DFT results

Formula  System  Method  Remark  E_HOMO − E_vac of the slab before reaction [eV]  Slab conduction band minimum (CBM) including surface states, relative to vacuum, before reaction [eV]
H-terminated Ge(100)-(2×1) (one H per dimer atom)  etch step (*Ge)2(*GeH)Ge(NH2) + H2O(g) → (*Ge)2Ge(NH2)(OH) + *GeH2 (H2O breaking the Ge-Ge dimer bond), periodic slab with a lateral area of 1.28 nm²  r²SCAN+rVV10  its k-points omit Γ, so the gap may be too wide  -4.74  -3.35